| Compound | Case | Method | Remark | Result |
|---|---|---|---|---|
| aqueous cleavage of the Si-C bond of SiF3-CH=CH2 (a cluster model of a low-k film, as made or after a plasma) by F⁻ | 3 additional explicit water molecules, 1 M etchant, associative mechanism | ωB97M-V/SMD//B3LYP-D4 | this method missed its lab check; no saddle was found, so a constrained structure stands in for it; in ωB97M-V/SMD it lies below a neighboring minimum, so is no barrier from that side | G(TS1) − G(separated reactants) for Si–F formation at 25 °C 29.4 kJ mol⁻¹ |
| aq. H<sub>2</sub>O<sub>2</sub> oxidation of Cd(OH)(H<sub>2</sub>O)<sub>2</sub>-TeH (Cd-Te bond, CdTe cluster model) | microsolvated by 3 additional H2O, c(etchant) = 1 mol/L, oxidation in multiple steps | ωB97M-V/C-PCM//B3LYP-D4 | this method missed its lab check; a structure keeps a stray imaginary mode; probably too high, as this functional overestimates saddles with a long O-O bond; includes the metal's uptake of water; the metal may hold too few waters | Gibbs energy of the first transition state relative to the separated reactants (Te-O forms, O-O breaks and H transfer, 25 °C) 77.9 kJ/mol |